Calculated properties

formula	space group	case	functional	result	observed
BiSeBr	P6₃mc, No. 186	-	QSGW	calculated band gap Eg 2.45 eV	BiSeBr (Pnma): optical gap 1.54 eV (light polarised E perpendicular to c)
cesium palladium mercury chloride (Cs₂PdHg₂Cl₈)	C2/m, No. 12	using the Rb₂PdHg₂Cl₈ cell parameters	HSE06	calculated smallest direct gap 3.551 eV	-
Lu₄AsTe₃	Cmmm, No. 65	-	PBEsol	electronic density of states near the Fermi level (within about 0.2 eV) 0.389 states/eV per atom	-
ordered Cd₀.₆Zn₀.₄Se	Imm2, No. 44	-	SG4	mean atomic volume 25.7 Å³/atom	-